- In4S2Se3Te (Pm), at 4.5 GPa: r2SCAN+D3(BJ) unit cell dimension a 6.798 Å, unit cell dimension b 3.859 Å, unit-cell edge length c 9.061 Å, D<sub>calc</sub> 6.203 g/cc, nearest-neighbor distance averaged over all atoms 2.582 Å, shortest Se–X distance (X in the first shell) 2.564 Å